Computed values

BiInSb2Se6 [Cm], two-dimensional crystal, 1-layer slab by DFT (LDA) (remark: doubtful: it includes the strain energy of another functional's geometry) → E_form -0.3 eV per atom